Simulation summary

r2SCAN+rVV10 run on amorphous phase of HfO2, one He atom, diffusion bottleneck of a single cell, in an Hf3O3 ring, centered 1.62 Å from the closest atom of the guest-free glass, closest contact d(He–O) = 1.94 Å (remark: a learned potential made the glass) finished: length of the jump through the saddle point = 2.6 angstrom, maximum displacement of any glass atom between the initial and final states of the hop = 0.4 angstrom, ETS − E(shallower site) for that single hop at coarser settings = 0.65 eV, ΔE‡ for that one hop from the deeper to the shallower site (coarser settings) = 0.80 eV
DFT (r2SCAN) run on N on O's site in amorphous In-Zn oxide (In:Zn = 1:5), charge +1, as N bonded to an O, with O bonded to Zn at 2.00 Å, Zn at 2.03 Å, and N bonded to Zn at 1.94 Å, Zn at 1.97 Å, Zn at 2.14 Å (remark: a learned potential made the glass) finished: O–N distance = 1.553 angstrom, highest harmonic wavenumber of the defect with the host atoms frozen = 700 cm-1, q_Bader of that O = -0.88 e, q_Bader of that N = -0.86 e